Co2Ir5SiGe3 (P3m1) / r²SCAN (remark: doubtful: it includes the strain energy of another functional's geometry) / enthalpy of formation 0.00 eV atom⁻¹
AlRu5Ti4 (P4/mmm) / vdW-DF-cx (remark: doubtful: it includes the strain energy of another functional's geometry) / enthalpy of formation -0.75 eV atom⁻¹
MoGe (Pnma) / r²SCAN / enthalpy of formation -0.03 eV atom⁻¹
Cu2NiCo (P-6m2) / HSE06 (remark: doubtful) / enthalpy of formation 0.00 eV atom⁻¹
BiY4S3 (I4/mmm) / r²SCAN / enthalpy of formation -1.88 eV atom⁻¹
Ga3Co5 (Cmmm) / PBEsol / enthalpy of formation -0.21 eV atom⁻¹
Ga5AlN3As3 (P3m1) / PET-MAD-S 1.6 (machine-learned potential) / enthalpy of formation -0.26 eV atom⁻¹
Ba2Ca2PBiS (I4mm) / HSE06 / enthalpy of formation -1.39 eV atom⁻¹